2H-MoSe2 (P63/mmc) with Cl on 1.56% of the Se sites (5.0×10²⁰ cm⁻³), bulk layered crystal, periodic array of neutral dopants, at the undoped r2SCAN+rVV10 lattice, site symmetry 3m by r2SCAN+rVV10 (remark: not checked against measurements; another form is close in energy, and other methods may prefer it; rough, as the carriers share unlike valleys) -> mean linear lattice strain if the cell were freed -0.097 %, lattice strain along c if the cell were freed -0.138 %, lattice strain perpendicular to c if the cell were freed -0.077 %, linear lattice strain per dopant density -1.92 Å³, calculated change in the band gap from the dopants' lattice strain alone -0.006 eV
Ti(N(CH3)2)2Cl2 adsorbed on Al-terminated Al3Ti(110) precovered with 2.9 CH3CH(CH2)CH3 per nm², cell cross-section 1.4 nm^2 by rev-vdW-DF2 (remark: the layer rearranges into a higher form than its reference, and a lower one may exist; the search may have missed a lower arrangement of the layer) -> longest Ti-Cl bond length within the adsorbate 2.34 Å
Si–O bond cleavage in SiF3-OSi(OH)3 (a cluster model of SiO2) by OH⁻ in aqueous solution, explicit solvation by 2 further H2O, 1 mol dm⁻³ etchant, by an associative mechanism by ωB97M-V/SMD//B3LYP-D4 (remark: this method missed its lab check) -> Gibbs energy of the reactant complex relative to the separated reactants (25 °C) -33.6 kJ/mol, Gibbs energy of the first transition state relative to the separated reactants (Si-O forms and H transfer, 25 °C) -23.0 kJ/mol, Gibbs energy of the first intermediate relative to the separated reactants (adduct, 25 °C) -100.2 kJ/mol, Gibbs energy of the second intermediate relative to the separated reactants (adduct, 25 °C) -64.5 kJ/mol, Gibbs energy of the third transition state relative to the separated reactants (Si-O breaks and 2 H transfers, 25 °C) -26.4 kJ/mol, Gibbs energy of the product complex relative to the separated reactants (25 °C) -93.7 kJ/mol
amorphous In-Ga-Zn oxide (In:Ga:Zn = 1:1:4), In atom (bonded to 6 O at 2.13 to 2.34 Å), defect-free, quenched sample 5 by LAK on r2SCAN geometries (remark: such values missed their lab check, which had only other elements; a learned potential made the glass) -> quadrupole coupling C_Q of ¹¹⁵In -106 MHz
Ta2C (P-3m1), Be migration by the vacancy mechanism, on Ta's site, paired with a vacancy of Ta, rich limits set by the pure elements or spontaneous vacancies, ignoring other compounds by DFT-r2SCAN (remark: this method missed its lab check; diffusion in real samples may be far faster) -> activation energy of diffusion with equilibrium vacancies (Ta-rich) 7.88 eV, activation energy of diffusion with equilibrium vacancies (C-rich) 6.78 eV
bare Mo(110), band of the antisymmetric deformation of CH3 bonded to Si (2 modes per cell) at the reacting site after the step SiHMe3 → SiMe3* + H*, 1.1 nm² cell by r2SCAN+rVV10 (remark: such values missed their lab check in r2SCAN+rVV10; the product may have lower forms) -> harmonic wavenumber (intensity-weighted mean) 1440 cm-1, harmonic wavenumber with D in place of H 1041 cm-1
W2C (P-31m, no. 162), Ca diffusion via vacancies, occupying the W lattice site, associated with a missing W atom by optB86b-vdW on r2SCAN geometries (remark: not checked against measurements; activation energies built on it missed their lab check) -> migration barrier (along [001]) 3.51 eV, upper bound on the migration barrier (in all three dimensions) 3.66 eV, top of the highest hop in which the guest moves (above the lowest guest-vacancy pair) 1.77 eV
a-InGaZnO (In:Ga:Zn = 1:1:2), O atom (bonded to 1 In, 1 Ga and 1 Zn at 1.88 to 2.14 Å), undefected host, quenched structure no. 8 by r2SCAN with semicore states (remark: such values missed their lab check; a learned potential made the glass) -> quadrupole coupling C_Q of ¹⁷O 3.46 MHz